First-principles data

initially bare GaN(10-10), after adsorbing 6.1 F per nm², reaction F(g) → F(surface), 0.99 nm² cell / rev-vdW-DF2//r2SCAN+rVV10 (remark: not checked against measurements; a rebuilt layer, which a real surface needn't reach) / mean energy change of the reaction on going from zero to this coverage -4.31 eV
CH₂CNC* → CH₂C* + CN* on Al-terminated RuAl(100) / r2SCAN+rVV10//rev-vdW-DF2 (remark: not checked against measurements) / energy of reaction with all species adsorbed separately -0.23 eV
bare (0001) β-Si₃N₄, C atom (in C2H5Zn; bonded to 2 H, C and Zn, and to Si of the surface) of reacted ZnEt2 (split into C2H5Zn (on N and Si) and C2H5 (on Si)), coverage = 0.67/nm2 / PBEsol ΔSCF on r2SCAN+rVV10 geometries (remark: not checked against measurements; the surface is metastable, as it has a lower form; other products may be lower) / core-level C 1s binding-energy shift (relative to C bonded to 2 H, C and Zn in gaseous ZnEt2) 0.65 eV
formation of MoO(NH)Cl₃* and HCl* from MoO(HCl)(NH)Cl₃* on the Mo/N-terminated (001) facet of β-phase Mo₂N / harmonic transition-state theory on r2SCAN+rVV10//rev-vdW-DF2 (remark: the same calculation in rev-vdW-DF2 missed its lab check on barriers; no saddle, as the path falls straight to the products) / log10 k_b (s⁻¹ per site, unit coverages) at 300 °C -0.7
gaseous WSF2⁻, doublet, anion of: difluorosulfidotungsten / ωB97M-V//ωB97X-D3(BJ) / quartet–doublet electronic energy gap (E_Q − E_D) 0.34 eV
gas-phase dissociative electron attachment e⁻ + PMe2Ph → PMePh⁻ + CH3 / PBE0-D3(BJ)//ωB97X-D3(BJ) (remark: not checked against measurements) / thermochemical threshold at 0 K 1.66 eV
HfHNCl* dissociation to HfHN* + Cl* on the HfN(100) surface exposing both Hf and N / optB88-vdW//rev-vdW-DF2 (remark: the same calculation in rev-vdW-DF2 missed its lab check; the program warned about an electronic state) / activation barrier relative to the adsorbed reactant 0.80 eV
cyclo[CH₂CH₂CH₂CHCH] on the (111) face of C54 TiSi₂, Si-terminated / optB88-vdW//rev-vdW-DF2 (remark: the same calculation in rev-vdW-DF2 missed its lab check on binding energies) / harmonic free energy of adsorption at 10 Pa and 200 °C 0.61 eV / harmonic free energy of adsorption at 10 Pa and 300 °C 0.88 eV / harmonic free energy of adsorption at 10 Pa and 400 °C 1.16 eV
amorphous SiO₂ surface with OH at an areal density of 4.1 nm⁻², Cl atom (in Cl2Hf; bonded to Hf; one of 2 alike) of the adsorbed product of the step O-H* + O-HfCl3* → (O)2HfCl2* + HCl (earlier: HfCl4 binds at O-H and loses Cl as HCl), coverage = 0.69/nm2 / PBEsol ΔSCF on r2SCAN+rVV10 geometries (remark: its lab check passed, but had no case like this; one small patch, and a learned potential made the glass; the surface is metastable, as it has a lower form; the product may have lower forms) / binding energy E_b of the chlorine 2p3/2 level with respect to the vacuum level of the surface without adsorbates (calibrated to one measured line) 205.34 eV
orthorhombic Sn₂Sr₃O₇ (Cmc2₁, #36) / r2SCAN+rVV10 (remark: this method missed its lab check) / calculated energy gap 3.21 eV
tetragonal Tl₂Au (I4/mcm, #140), r²SCAN geometry / GGA-PBEsol / average Fermi velocity 9.37 ×10⁵ m/s
reaction H2* + I* → HI* + H* on Si-terminated hexagonal MoSi2(10-11) / harmonic transition-state theory on r2SCAN+rVV10//rev-vdW-DF2 (remark: the same calculation in rev-vdW-DF2 missed its lab check on barriers; the surface itself rearranges; DFT didn't follow the whole path) / log10 of the forward rate constant in s⁻¹ at 200 °C, per site at unit coverages -2.4 / log10 of the forward rate constant in s⁻¹ at 300 °C, per site at unit coverages -0.3 / log10 of the forward rate constant in s⁻¹ at 400 °C, per site at unit coverages 1.2
clean Co(0001), ordered monolayer of the sulfonic acid C18H38O3S (R-SO3H → RSO3* + ½ H2, R = octadecyl), coverage 3.81 molecules nm⁻², 1 per surface cell / r2SCAN+rVV10 on rev-vdW-DF2 geometries (remark: not checked against measurements; uncertain by about 0.2 μB) / adsorption-induced change in the spin magnetic moment of the ferromagnetic slab 0.4 μB per molecule
HfF4 adsorbed on hydroxylated monoclinic HfO2(-111), with 2.3 terminal OH and 2.3 bridging OH per nm², coverage 0.76 per nm², intact / r2SCAN+rVV10 (remark: not checked against measurements) / ΔE_ads (negative means binding) -3.60 eV
bare Cu(111), reaction Ru(dmbd)(CO)3 → Ru(dmbd)(CO)2* + CO* (Ru(dmbd)(CO)3 = tricarbonyl(2,3-dimethylbutadiene)ruthenium) at a full inhibitor layer of 3-hexyne (bound by hexyne → C6H9* + ½ H2; 2.7 per nm²), less one molecule per cell,, 1.48 nm² cell / r2SCAN+rVV10 (remark: not checked against measurements; the inhibitors move aside, over an unknown barrier) / ΔE_r for forming the adsorbed products from the non-interacting reactants -0.91 eV
gas-phase dissociation BCl3(py)⁻ → BCl3⁻ + pyridine, py: pyridine / ωB97M-V//ωB97X-D3(BJ) (remark: not checked against measurements) / energy of dissociation at 0 K 2.08 eV
gaseous Hf(OH), name: hydroxohafnium / binary-encounter-Bethe (BEB) theory on Hartree-Fock orbitals with an ωB97M-V threshold (remark: not checked against measurements; its ionization threshold is unsure; Hartree-Fock's electronic state may differ from DFT's) / total ionisation cross section σ_ion for 8 eV electrons 0.767 Å² / total ionisation cross section σ_ion for 10 eV electrons 2.10 Å² / total ionisation cross section σ_ion for 12 eV electrons 3.17 Å² / total ionisation cross section σ_ion for 15 eV electrons 4.38 Å² / total ionisation cross section σ_ion for 20 eV electrons 5.88 Å² / total ionisation cross section σ_ion for 30 eV electrons 7.37 Å²
the reactant complex of the gas-phase oxidative addition Rh(C2H4)(acac) + SiH2Cl2 → RhH(SiHCl2)(C2H4)(acac), singlet; acac: acetylacetonate / ωB97X-D3(BJ) / scissile Si–H bond distance 1.47 Å / Si-H Mayer bond order (bond broken by the reaction) 0.95 / Rh–Si distance (bond formed in the reaction) 3.33 Å / Mayer bond order for the rhodium–silicon bond established in the course of the reaction 0.00 / Rh–H distance (bond formed in the reaction) 3.83 Å / Mayer bond order for the rhodium–hydrogen bond established in the course of the reaction 0.00
Cu2O(100) with 5.6 bridging OH per nm² (a model of copper's native oxide), carrying the product of O-H* + MoCl5 → O-MoCl4* + HCl, reaction MoCl4* + H2 → MoHCl3* + HCl, 1.43 nm² supercell / rev-vdW-DF2//r2SCAN+rVV10 (remark: not checked against measurements; a lower path may exist) / E_a from the adsorbed state 1.18 eV / TS energy relative to separated reactants 1.15 eV
pair of neutral Ge and Nb atoms in vacuum, energy: CM frame, scattering: classical, potential: repulsive part, state: lowest found / scalar-relativistic CCSD(T) (remark: not checked against measurements) / cross section for momentum transfer at an energy of 100 eV 4.37 Å² / cross section for momentum transfer at an energy of 300 eV 2.70 Å² / cross section for momentum transfer at an energy of 1000 eV 1.45 Å² / cross section for momentum transfer at an energy of 3000 eV 0.784 Å²
Ta_2 cluster on the clean InP(110) surface, lowest-energy isomer located, incl. any surface reaction / GGA-PBEsol (remark: the same calculation in r2SCAN+rVV10 missed its lab check; an atom lies within the surface; it reacts with the surface, and a lower structure may well be missing) / cluster binding energy per atom vs. separated adatoms on the surface (positive = bound) 1.05 eV / energy per metal atom referenced to the bulk phase of the metal 1.45 eV / binding energy per atom relative to free atoms (positive = bound) 7.48 eV
the aqueous cleavage of the Si-O bond of SiF3-OAs(OH)2 (a cluster model of arsenic-doped oxide) by OH⁻, 3 further explicit waters, etchant at 1 mol/L, a second alternative to the lowest path found, associative path / LC-ωPBE-D3(BJ)/SMD//B3LYP-D4 (remark: this method missed its lab check) / maximum Gibbs energy rise from the reactants or any minimum to a later transition state at 25 °C 62.5 kJ mol⁻¹
SiCl(CH₃)₃ + Si(OSiH₃)₃ → Si(CH₃)₃ + SiCl(OSiH₃)₃ transition state (gas phase), doublet path; second reactant: a molecular model of an E′ centre, which is a threefold Si with an unpaired electron; surface modeled: silica / ωB97X-D3(BJ) / magnitude of the imaginary wavenumber 103 cm⁻¹ / d(Si–Si) of the additional bond between the reactants 2.56 Å / Mayer BO of the additional intermolecular Si-Si bond between the reactants 0.53 / overall charge on the first reactant's atoms by Hirshfeld (stockholder) partitioning 0.09 e / net spin population on the first reactant fragment 0.64
gas-phase abstraction Ru(C2H5)Cp(CO)2 + H → Ru(CH3CH)Cp(CO)2 + H2 / ωB97X-D3(BJ) / length of the first reactant's carbon–hydrogen bond undergoing reaction 1.10 Å / first-reactant Mayer bond order for the C–H bond that undergoes reaction 0.95 / Hirshfeld stockholder charge of the first reactant's ruthenium atom 0.33 e / q_Hirshfeld(C) at the reaction site in the first reactant -0.20 e